At the PET-OMat-S (machine-learned potential) level, MgMnPd4Au2N2 (I4/mmm) (remark: not the ground state) shows a min. optical phonon freq. at Γ (imag. as negative) of 53.66 1/cm.
According to MACE-MPA-0+D3(BJ) (machine-learned potential), Cs2SrMg2S4 (C2/m) (+1.6% equibiaxial strain in (001)) has an E_strain of 2.758 meV atom⁻¹ and a mean biaxial stress (tension positive) of 0.925 GPa.
According to r2SCAN+rVV10, Cu2MnSiS3Te (Cm) (remark: not the ground state) has a volume per atom of 20.0 Å³ per atom.
According to r2SCAN+D3(BJ), 1T-VSe2 (P-3m1) (-1.6% biaxial strain in the (0001) plane) has a lattice constant a of 3.347 Å, a lattice parameter c of 6.166 Å, a theoretical density of 5.800 g cm⁻³, an average nearest-neighbour interatomic distance of 2.478 Å, a smallest first-neighbour distance of selenium of 2.478 Å and a longest Se bond length in the first coordination shell of 2.478 Å. In experiments on unstrained VSe2 (octahedral coordination, P-3m1), a = 3.359, c = 6.108 Å.
At the HSE06 level, LuSc3In4 (I4/mmm) shows an electronic density of states near the Fermi level (within about 0.2 eV) of 0.637 states/eV per atom.
At the PBEsol+D3(BJ) level, CdGePAs (I212121) shows a theoretical minimum direct energy gap of 0.358 eV.
At the rVV10+SOC level, Co2CrSe4 (P-42m) (in the unit cell of Co2CrS4) shows a net spin moment of 0.25 μB per atom.
According to SG4, Pd4PtAg4 (I4/mmm) has an electronic density of states near the Fermi level (within about 0.4 eV) of 0.690 states/eV per atom and a mixing energy relative to Pd5Ag4 and Pt5Ag4 in the I4/mmm structure of -8.041 meV atom⁻¹.